Simulation summary

| Crystal | Space group | Case | Functional | Remark | Result |
|---|---|---|---|---|---|
| MnCo2B4 | Immm | - | GGA-PBEsol | - | electronic density of states near the Fermi level (within about 0.2 eV) 0.401 states/eV per atom; spin polarization P close to the Fermi level 41.70 %; VRH shear modulus G 166.1 GPa; isotropic Young's modulus in the Voigt–Reuss–Hill (VRH) scheme 422.6 GPa; max. atomic spin moment ms 1.449 μ_B; Voigt-Reuss-Hill Poisson ratio ν_VRH 0.273 |
| Co4NiPt | #187 | - | LDA | - | electronic density of states near the Fermi level (within about 0.2 eV) 0.819 states/eV per atom; spin polarization P close to the Fermi level -59.60 %; max. atomic spin moment ms 1.796 μ_B |
| FeGa5La | #123 | - | PET-OMat-S (machine-learned potential) | not the ground state | lowest optical-branch frequency at the BZ center (negative for an imaginary mode) 53.33 cm⁻¹ |
| AgAl2CuS4 | #121 | (001) plane strained biaxially by +1.5%, remaining dimensions unchanged | GGA-PBEsol | - | electron effective mass 0.20 m_e |